| compound | case | functional | remark | result |
|---|---|---|---|---|
| SiH3Cl adsorbed on (112)-oriented, Si-terminated tetragonal WSi2 after prior adsorption of 16.9 F atoms/nm² | A = 1.24 nm² | rev-vdW-DF2 | the surface itself rearranges; the layer has a lower arrangement that the search missed; may include a further rebuilding of the surface | d_max(Si-H) within the adsorbate 1.49 Å; internal Si-Cl bond length of the adsorbate 2.08 Å |
| Si2H6/C54-TiSi2(111) (Si termination, F precoverage 15.4 nm⁻²) | A = 1.36 nm² | rev-vdW-DF2 | the surface itself rearranges; the layer rearranges into a lower form than its reference; it may split as it lands; the layer has a lower arrangement that the search missed; may include a further rebuilding of the surface | d_max(Si-H) within the adsorbate 1.50 Å; length of the Si–Si bond in the adsorbed state 2.35 Å |